Calculated properties

chlorine at a Σ3 (112)[1-10] symmetrical tilt grain boundary in face-centered cubic iridium, 1.38 solute atoms per nm² by GGA-PBEsol (remark: the same calculation in r2SCAN missed its lab check) -> segregation energy from its most stable site in bulk Ir (negative if bound) (most stable site) -1.61 eV